First-principles data

Calculations on the Mössbauer hyperfine parameters of 119Sn in Mg₄RhSn₂ (Cmmm) with r2SCAN yield a chemical isomer shift of tin relative to SnO₂ or CaSnO₃ of 1.83 mm/s, a Mössbauer quadrupole splitting of tin of -0.27 mm/s, an EFG tensor eigenvalue Vzz for Sn of 2.88 ×10²¹ V/m² and an asymmetry parameter of the electric field gradient at Sn of 0.94.
Calculations on the Mössbauer hyperfine parameters of 119Sn in Cs₂Se₅Sn₂ (C2/c) with r2SCAN+rVV10 yield a chemical isomer shift of tin relative to SnO₂ or CaSnO₃ of 1.52 mm/s, a Mössbauer quadrupole splitting of tin of 0.50 mm/s, an EFG tensor eigenvalue Vzz for Sn of -5.81 ×10²¹ V/m² and an asymmetry parameter of the electric field gradient at Sn of 0.53.
Calculations on the Mössbauer hyperfine parameters of 119Sn in Br₆GeLi₂Sn (R3) with r2SCAN+rVV10 yield a chemical isomer shift of tin relative to SnO₂ or CaSnO₃ of 3.92 mm/s, a Mössbauer quadrupole splitting of tin of 0.66 mm/s, an EFG tensor eigenvalue Vzz for Sn of -7.99 ×10²¹ V/m² and an asymmetry parameter of the electric field gradient at Sn of 0.00.
Calculations on the Mössbauer hyperfine parameters of 119Sn in OSnTi₃ (Cmcm) with r2SCAN yield a chemical isomer shift of tin relative to SnO₂ or CaSnO₃ of 1.67 mm/s, a Mössbauer quadrupole splitting of tin of -1.58 mm/s, an EFG tensor eigenvalue Vzz for Sn of 18.9 ×10²¹ V/m² and an asymmetry parameter of the electric field gradient at Sn of 0.26.
With r2SCAN+rVV10, we obtain for the Mössbauer hyperfine parameters of 119Sn in As₃PSn₂Zn₂ (C2) a chemical isomer shift of tin relative to SnO₂ or CaSnO₃ of 1.75 mm/s, a Mössbauer quadrupole splitting of tin of 0.07 mm/s, an EFG tensor eigenvalue Vzz for Sn of -0.86 ×10²¹ V/m² and an asymmetry parameter of the electric field gradient at Sn of 0.10.
With r2SCAN, we obtain for the Mössbauer hyperfine parameters of 119Sn in Pd₆Sb₂Sn (P6̄2m) a chemical isomer shift of tin relative to SnO₂ or CaSnO₃ of 1.61 mm/s, a Mössbauer quadrupole splitting of tin of -0.99 mm/s, an EFG tensor eigenvalue Vzz for Sn of 12.0 ×10²¹ V/m² and an asymmetry parameter of the electric field gradient at Sn of 0.00.
With r2SCAN, we obtain for the Mössbauer hyperfine parameters of 119Sn in Mn₄O₈Sn (C2/m) a chemical isomer shift of tin relative to SnO₂ or CaSnO₃ of 0.25 mm/s, a Mössbauer quadrupole splitting of tin of -0.87 mm/s, an EFG tensor eigenvalue Vzz for Sn of 9.76 ×10²¹ V/m² and an asymmetry parameter of the electric field gradient at Sn of 0.70.
With r2SCAN, we obtain for the Mössbauer hyperfine parameters of 119Sn in Mg₃PtRu₂Sn₃ (P6̄2m) a chemical isomer shift of tin relative to SnO₂ or CaSnO₃ of 1.62 mm/s, a Mössbauer quadrupole splitting of tin of -0.82 mm/s, an EFG tensor eigenvalue Vzz for Sn of 9.66 ×10²¹ V/m² and an asymmetry parameter of the electric field gradient at Sn of 0.41.